## O vacancy with added H and F near the interface of orthorhombic Hf0.5Zr0.5O2(100) on amorphous SiO2, orthorhombic Hf0.5Zr0.5O2 side, distance to interface 1 = 0.3 Å
HSE06 results
remark: one site in one model; a metastable level; this method missed its lab check
transition level above valence band of orthorhombic Hf0.5Zr0.5O2 (+2/+1): 4.85 eV
transition level above valence band of orthorhombic Hf0.5Zr0.5O2 (+1/0): 2.32 eV
transition level above valence band of orthorhombic Hf0.5Zr0.5O2 (0/-1): 5.17 eV
transition level above valence band of orthorhombic Hf0.5Zr0.5O2 (-1/-2): 4.99 eV